1. the gas-phase ion-pair formation e⁻ + Ta(NH2)4 → Ta(NH2)3⁺ + NH2⁻ + e⁻: r²SCAN-D4//ωB97X-D3(BJ) (remark: not checked against measurements) thermochemical threshold at 0 K 8.73 eV
2. a free-standing (110) film of 7 cation layers cut from polar orthorhombic (Pca21) Hf0.5Zr0.5O2, polar axis c, Hf and Zr in alternate planes, bare: one-shot HSE06 on r²SCAN+rVV10 orbitals and geometries (remark: not checked against measurements) surface energy γ (mean of both faces) 1.7 J/m^2, ΔE_tot w.r.t. the bulk P21/c phase 619.5 meV per cation, total energy of the corresponding bulk phase relative to the bulk m-phase (P21/c) 66.7 meV per cation
3. Cu2O(111) at zero adsorbate coverage, ligand transfer O* + SF4 → O-SF3* + F*, which hands F to a top Cu atom (originally bonded to 1 O), 1.24 nm² surface cell: transition-state theory on RPBE//r²SCAN+rVV10 (remark: not checked against measurements; a barrierless path may exist; much of the barrier may be the way back from a partly reacted state) log10 of the reaction rate per free site (s⁻¹) from the gas at 1 Torr and 150 °C -6.5, log10 of the reaction rate per free site (s⁻¹) from the gas at 1 Torr and 250 °C -4.9, log10 of the reaction rate per free site (s⁻¹) from the gas at 1 Torr and 350 °C -3.8, log10 of the rate constant (s⁻¹) from the adsorbed state at 150 °C 3.3, log10 of the rate constant (s⁻¹) from the adsorbed state at 250 °C 5.1, log10 of the rate constant (s⁻¹) from the adsorbed state at 350 °C 6.3
4. amorphous 1:1:2 indium-gallium-zinc oxide, O atom (of a hydroxyl; neighbours Zn at 1.91 Å (which has 4 O), Zn at 2.05 Å (5 O); H at 0.966 Å; 0.97 Å from the defect) at interstitial H (charge -1; as a hydroxyl; nearest metals Zn at 2.5 Å, Zn at 2.6 Å, Ga at 2.9 Å, In at 3.4 Å and Ga at 3.5 Å): r2SCAN (remark: not checked against measurements; a learned potential made the glass; metals trap two of the electrons, and in HSE06 such forms are almost never as stable as charge +1; without the cell's charged background, about 0.2 eV higher per unit of positive charge; with the core hole its sign may differ) O 1s BE shift (initial state only) vs. mean O BE of the defect-free film 0.55 eV, initial-state chemical shift of the O 1s XPS binding energy from the same atom's defect-free value 0.06 eV
5. a-TiO2 with an OH site density of 4.1 sites/nm², reaction [C4H9S]* + HfCl4 → Cl* + [C4H9S]HfCl3 at a full inhibitor layer of butanethiol (bound by BuSH + OH* → C4H9S* + H2O; 2.7 per nm²), 1.46 nm² supercell, gas pressure 10 Pa: transition-state theory on rev-vdW-DF2//r²SCAN+rVV10 (remark: not checked against measurements; in the adsorbed product the ligand only bridges to the surface; no saddle was found; one patch of a glass that a learned potential made; the product can fall back, so it assumes a further step that takes 1 s; the products lie above the transition state; with estimated vibrations) log₁₀ of the net reaction rate per surface site (s⁻¹) at 150 °C, side reactions ignored -5.2, log₁₀ of the net reaction rate per surface site (s⁻¹) at 250 °C, side reactions ignored -0.4, log₁₀ of the net reaction rate per surface site (s⁻¹) at 350 °C, side reactions ignored 2.4
6. amorphous In-Ga-Zn oxide (In:Ga:Zn = 4:2:3), In atom (with a share of the trapped electrons; neighbours O at 2.11, 2.13, 2.21 and 2.25 Å; nearest metal Zn at 2.74 Å; 2.8 Å from the defect) at interstitial H (charge -1; as a hydroxyl; nearest metals Zn at 2.3 Å, Ga at 2.5 Å, Zn at 2.6 Å, In at 2.8 Å and Zn at 2.9 Å): HSE06 ΔSCF on r²SCAN geometries (remark: not checked against measurements; a learned potential made the glass; it may ionize in a larger cell; metals trap two of the electrons, and in HSE06 such forms are almost never as stable as charge +1; includes a lasting rearrangement of the glass; without the cell's charged background, about 0.2 eV higher per unit of positive charge) In 3d binding energy relative to the average for indium in the defect-free film -1.13 eV
7. the gas-phase dissociative electron attachment e⁻ + SO2I2 → SOI2 + O⁻: CCSD(T)//ωB97X-D3(BJ) (remark: not checked against measurements) thermochemical threshold at 0 K 2.56 eV
8. amorphous InGaZnO4 of low density (4.75 g/cm³), O atom (bonded to 3 In and 1 Ga; 3.56 Å from the defect) at interstitial H (charge +1; as a hydroxyl; nearest metals In at 2.8 Å, In at 2.8 Å, Ga at 2.8 Å, In at 2.9 Å and Ga at 2.9 Å): r2SCAN (remark: not checked against measurements; a learned potential made the glass; without the cell's charged background, about 0.2 eV higher per unit of positive charge; with the core hole its sign may differ) O 1s BE shift (initial state only) vs. mean O BE of the defect-free film -0.04 eV, initial-state chemical shift of the O 1s XPS binding energy from the same atom's defect-free value 0.21 eV
9. Co(CH2CHCH)_ads → Co_ads + CH2CHCH_ads on Co/Si-terminated CoSi(100): r²SCAN+rVV10//rev-vdW-DF2 (remark: the same calculation in rev-vdW-DF2 missed its lab check; the energy of spin polarization is rev-vdW-DF2's; may be too high, as its change with spin is borrowed; the slab's lower magnetic state isn't used) transition-state energy relative to the adsorbed reactant 1.61 eV
10. aqueous-phase reaction between HF and Si(OH)(OSiH3)2(NHSiH3) forming SiH3(OH) and SiF(OH)(OSiH3)(NHSiH3), 1 mol dm⁻³ in pure water, undissociated forms, no explicit solvent: r²SCAN-D4/SMD//B3LYP-D4 (remark: checked against only a few measurements; the continuum hydrates HF too weakly) free energy of reaction ΔGr (T = 25 °C) -32.4 kJ/mol
11. perovskite superlattice with SrTiO3 and CaTiO3 layered parallel to the (001) plane, 1 and 1 cation planes in turn, stress-free, space group Pmc21, pseudocubic axes a ≤ b, single domain at 0 K and fixed strain: PBEsol (remark: the same calculation in r2SCAN+rVV10 missed its lab check; the cell is polar, so this may be a frozen ferroelectric's response; omits the quantum motion that keeps real SrTiO3 non-polar) out-of-plane dielectric constant between fields of ±1 MV/cm 201, field-induced out-of-plane polarization at 1 MV/cm 17.69 μC/cm2, volumetric energy density on charging to 1 MV cm⁻¹ perpendicular to the layer planes 6.26 J/cm³
12. non-crystalline Ga-Zn oxide of metal composition Ga:Zn = 1:1, Zn atom (neighbours O at 1.96, 1.96 and 1.99 Å; nearest metal Zn at 2.95 Å; 1.91 Å from the defect) with the most spin in its sphere at an O vacancy (charge +1; the missing O was bonded to 2 Ga and 1 Zn; nearest metals Zn at 1.9 Å, Ga at 2.1 Å, Ga at 2.3 Å, Ga at 3.2 Å and Zn at 3.2 Å): LAK on r²SCAN geometries (remark: not checked against measurements; a learned potential made the glass; it may ionize in a larger cell; the isotropic part lacks core polarization; this form is never the stable one in HSE06) ⁶⁷Zn isotropic hyperfine parameter A_iso 447 MHz, principal ⁶⁷Zn hyperfine coupling constant of smallest magnitude 437 MHz, principal ⁶⁷Zn HFCC (middle in magnitude) 437 MHz, ⁶⁷Zn HFC tensor principal value of greatest magnitude 467 MHz
13. In–As bond oxidation in In(OH)2(H2O)-AsH2 (InAs cluster model) by aqueous Cl2, 3 extra explicit H2O, [etchant] = 1 M, multistep oxidation pathway: LC-ωPBE-D3(BJ)/SMD//B3LYP-D4 (remark: this method missed its lab check; the change with temperature is unreliable; the metal has fewer neighbors than in many solids, so may react far more easily than its film; the metal may hold too few waters; ωB97M-V's barriers on metals are below measured ones) log10 of the per-bond transition state theory rate in s⁻¹ at 80 °C in 1 M etchant 5.7
14. gaseous GeH(OH)3, name: trihydroxygermane: binary-encounter-Bethe (BEB) theory on Hartree-Fock orbitals with an ωB97M-V threshold (remark: not checked against measurements) total cross section for ionization by electron impact at 12 eV 0.0304 Å², total cross section for ionization by electron impact at 15 eV 0.392 Å², total cross section for ionization by electron impact at 20 eV 1.86 Å², total cross section for ionization by electron impact at 30 eV 4.54 Å², total cross section for ionization by electron impact at 50 eV 7.10 Å², total cross section for ionization by electron impact at 70 eV 7.96 Å²
15. non-crystalline GaF3, reaction Ga(acac)3* → Ga vacancy + Ga(acac)3(g) at a top Ga atom (originally bonded to 5 F), 1.39 nm² surface cell: RPBE//r²SCAN+rVV10 (remark: not checked against measurements; a state may be metastable; crowded by its periodic images; one site of one small amorphous model) desorption energy (E_des) of the etch product -0.61 eV
16. gas-phase reaction Ge(nPr)4 → GeH(nPr)3 + propene: CCSD(T)//PBE0-D3(BJ) (remark: not checked against measurements) one-step enthalpy of the transition state relative to the reactants at 298 K 363.8 kJ/mol
17. cubic BAs (F-43m), interstitial F: G0W0@r²SCAN + r²SCAN relaxation energies (remark: a lower state may be missing; a charge may not be stable; not converged with the cell's size; not checked against measurements) trap level Et − Ev (0/1+) 0.94 eV
18. Si(CH3)(N(C(CH3)(NCH3))(CH3)) adsorbed on Cu(111): r²SCAN+rVV10//rev-vdW-DF2 (remark: the same calculation in rev-vdW-DF2 missed its lab check) reaction energy of formation from gaseous CH4, NH3, SiH4 and H2 3.83 eV
19. CH2CNCH on Al/Ir-terminated IrAl(110): rev-vdW-DF2 minimum adsorbate–surface C–Ir distance 2.05 Å, minimum adsorbate–surface C–Al distance 2.33 Å, C–H bond distance in the adsorbate 1.10 Å, longest C-N bond length in the adsorbate 1.33 Å, length of the C–C bond in the adsorbed state 1.49 Å
20. TiN (titanium nitride) (Fm-3m), shear plane (111), shear direction [-1-12], remaining stresses zero: r2SCAN (remark: not checked against measurements; in r2SCAN an instability sets in before the peak) engineering shear strain at peak shear stress 24.5 %
21. the aqueous oxidation of the Si-As bond of Si(OH)3-AsH2 (a cluster model of arsenic-doped silicon) by H2O2, 3 further explicit waters, etchant at 1 mol/L, multistep oxidation: PBE0-D3(BJ)/SMD//B3LYP-D4 (remark: this method missed its lab check; in ωB97M-V/SMD it lies below a neighboring minimum, so is no barrier from that side) ΔG at 25 °C from the separated reactants to the first transition state (Si–O bond formation with hydrogen transfer) 66.7 kJ/mol, ΔG(separated reactants → TS2) at 25 °C (H transfer) 62.7 kJ/mol
22. Cu atom inserted into amorphous Ta2O5, total cell charge +1, mean over cells of the lowest-energy site: r2SCAN (remark: a learned potential made the glass) atoms-in-molecules (AIM) charge on Cu 0.81 e, total magnetic moment 0 μ_B
23. diamond cubic silicon (Fd-3m), complex of a substitutional antimony atom and fluorine at an interstitial site, ground-state configuration in each charge state: HSE06 (remark: the pair may not be bound) formation energy relative to the unstrained crystal at -1.5% hydrostatic volume strain, charge +2, Fermi energy at the valence band edge 238 meV, formation energy relative to the unstrained crystal at +1.5% hydrostatic volume strain, charge +2, Fermi energy at the valence band edge -231 meV, E_f(ε) − E_f(0) for charge state q = +2 with EF at the VBM, biaxial strain ε = -2% in the (001) plane, most favorable orientation 575 meV, E_f(ε) − E_f(0) for charge state q = +2 with EF at the VBM, biaxial strain ε = +2% in the (001) plane, most favorable orientation -61 meV, strain-induced shift in formation energy for the lowest-energy defect orientation, uniaxial stress along [110], -1% strain, q = +2, EF = E_VBM 195 meV, strain-induced shift in formation energy for the lowest-energy defect orientation, uniaxial stress along [110], +1% strain, q = +2, EF = E_VBM -58 meV
24. gaseous ZnMe(NHEt): PBE0-D3(BJ) electric dipole moment 0.20 D, highest occupied molecular orbital eigenvalue, ε_HOMO -5.90 eV, computed HOMO–LUMO gap 5.57 eV, ZPE 307.4 kJ/mol, standard molar entropy S°_m(298 K) 380 J/(mol K), wavenumber of the strongest IR-active mode in the harmonic approximation 2970 cm-1
25. monoclinic ZrO2 (P21/c) alloyed with Y and Mo at 12.5% and 6.25% of the metal sites, respectively, zero pressure, one Zr26Y4Mo2O64 SQS: HSE06 (remark: not checked against measurements) computed bandgap (counting any defect levels) 3.2 eV
26. reaction Al(hfac)(CH3)2* → Al(CH3)2* + hfac* on Rh(111), hfac: hexafluoroacetylacetonate: harmonic transition-state theory on rev-vdW-DF2 (remark: this method missed its lab check on barriers; DFT didn't follow the whole path) log10(k_rev/s⁻¹) at 300 °C, per site at unit coverages 11.3, log10 of the reactive sticking probability at 300 °C 0.0
27. Co adsorbed on a freestanding phosphorene monolayer: dielectric-dependent range-separated hybrid r²SCAN q_max (stable charge states) 1 e, lower end of the range of stable charges -1 e
28. surface reaction AlI(ads) + H(ads) → Al(ads) + HI(ads) on Al-terminated Al3Ti(110): rev-vdW-DF2 (remark: this method missed its lab check; only an estimate, as no saddle converged) barrier height from the separately adsorbed reactants 1.98 eV
29. amorphous 3:1:2 indium-gallium-zinc oxide, O atom (bonded to 1 In, 1 Ga and 1 Zn; 3.79 Å from the defect) at an O vacancy (charge 0; the missing O was bonded to 1 In and 3 Zn; nearest metals In at 1.7 Å, Zn at 2.0 Å, Zn at 2.3 Å, Zn at 2.5 Å and Zn at 3.4 Å): r2SCAN (remark: such values missed their lab check; a learned potential made the glass; it may ionize in a larger cell) ¹⁷O quadrupole coupling C_Q (eQV_zz/h) 4.88 MHz, ηQ 0.31
30. amorphous In-Ga oxide (In:Ga = 1:5), O atom (bonded to 1 In and 2 Ga; 3.52 Å from the defect) at an O vacancy (charge +2; the missing O was bonded to 3 Ga; nearest metals Ga at 1.7 Å, Ga at 2.1 Å, Ga at 2.2 Å, Ga at 2.4 Å and Ga at 3.2 Å): LAK on r²SCAN geometries (remark: such values missed their lab check; a learned potential made the glass) ¹⁷O quadrupole coupling C_Q (eQV_zz/h) -4.73 MHz
31. beta-silicon nitride, complex of the nitrogen vacancy and hydrogen at an interstitial site, charge +1, spin 1/2, on the N site with 3 Si at a mean 1.73 Å, about Cs symmetry, nucleus: N with 3 Si at 1.69 to 1.74 Å, 3.16 Å from the atom with the most spin: r²SCAN on HSE06 geometries (remark: this charge is never the stable one; in a test radical the isotropic part was over 25% off the all-electron value) ¹⁴N isotropic hyperfine coupling constant 27.5 MHz, nitrogen-14 anisotropic hyperfine parameter (A∥ − a)/2 4.13 MHz
32. monoclinic HfO2 (P21/c) alloyed with Ga and Ta at 12.5% and 12.5% of the metal sites, respectively, zero pressure, one Hf24Ga4Ta4O64 SQS: r²SCAN+rVV10 (remark: not checked against measurements) isotropic aggregate bulk modulus, (KV + KR)/2 209 GPa, GH 92 GPa